{"formula": "orthorhombic GeMg3P4Rb2", "sg": "C222", "xc": "r2SCAN+rVV10", "volume [Å³/atom]": 25.2}
{"formula": "ZnPdO3", "sg": "R-3", "xc": "vdW-DF-cx", "volume [Å³/atom]": 10.6}
{"formula": "orthorhombic Al2BaSi2", "sg": "Pnma", "xc": "DFT-r2SCAN", "density [g/cm³]": 3.51, "energy above competing phases [meV/atom]": -88, "cohesive energy [eV/atom]": 4.08, "states at Fermi level [per eV per atom]": 0.07}
{"formula": "orthorhombic F4FeLi", "sg": "Cmc21", "xc": "r2SCAN+U", "calculated least direct gap [eV]": 3.46}
{"formula": "half-Heusler AsCoZr", "xc": "DFT (LDA)", "volume [Å³/atom]": 15.6}
{"formula": "Rb3I2Br", "sg": "Immm", "xc": "r2SCAN+rVV10", "density [g/cm³]": 3.57, "energy above competing phases [meV/atom]": 8, "cohesive energy [eV/atom]": 2.94}
{"formula": "Ruddlesden–Popper Ag2La2O10Ti3", "xc": "DFT-r2SCAN", "density [g/cm³]": 6.24, "energy above competing phases [meV/atom]": 38, "cohesive energy [eV/atom]": 6.23}
{"formula": "monoclinic AuBr4CoSe2", "sg": "C2", "xc": "r2SCAN+rVV10", "density [g/cm³]": 5.87, "cohesive energy [eV/atom]": 2.79}
{"formula": "elpasolite Rb2KScF6", "sg": "Fm-3m", "xc": "DFT-r2SCAN", "calculated least direct gap [eV]": 7.43}
{"formula": "cubic Ba2CrO6Pu", "sg": "Fm-3m", "xc": "r2SCAN+U", "largest atomic moment [μB]": 2.64, "magnetisation [T]": 0.00, "lead of parallel spins over the best other order [meV per magnetic atom]": -62}
{"formula": "rhombohedral Ag2Ba2Pt9Zn6", "sg": "R-3m", "xc": "DFT-r2SCAN", "bulk modulus [GPa]": 135}
{"formula": "rhombohedral AlBiMg2O6", "sg": "R3", "xc": "PBEsol, at 300 K with vibrations", "volume at 300 K with vibrations by PBEsol [Å³ per atom]": 10.81}